Simulation summary

compound	symmetry	system	theory	remark	formation energy per atom [eV/atom]
tetragonal SnCd$_3$SSe$_3$	I4mm	-	DFT (PBEsol)	-	-0.47
tetragonal Ti$_2$TaSn	P4$_2$/mmc	-	hybrid DFT (HSE06)	doubtful: it includes the strain energy of another functional's geometry	-0.19
tetragonal RuPt$_2$Ni$_2$Al$_5$	P4mm	-	TM	doubtful: it includes the strain energy of another functional's geometry	-0.77
SiCP2	Pmn21	-	DFT (LDA)	doubtful: it includes the strain energy of another functional's geometry	0.37
rhombohedral CuMoF$_6$	R$\bar{3}$	-	DFT (r2SCAN)	doubtful: it includes the strain energy of another functional's geometry	-2.35
tetragonal PtNi$_2$CuAl$_4$	P4mm	-	DFT (PBEsol)	-	-0.63
triclinic Pt$_7$Ni$_4$	P$\bar{1}$	-	OFR2	doubtful: it includes the strain energy of another functional's geometry	-0.05
monoclinic Fe$_5$Ga	C2/m	spins ferromagnetic	MS0	doubtful: it includes the strain energy of another functional's geometry	-0.14
tetragonal ordered Si$_{0.5}$Ge$_{0.5}$	P4$_3$22	-	hybrid DFT (HSE06)	-	0.01
MgY5Mn3Ni3	Imm2	-	optPBE-vdW	doubtful: it includes the strain energy of another functional's geometry	-0.01
monoclinic BaAs$_2$Cl$_8$	C2/m	-	PET-MAD-S 1.6+D3(BJ) (machine-learned potential)	-	-1.33
cubic AuSnSb	F$\bar{4}$3m	-	r2SCAN+D3(BJ)	-	0.04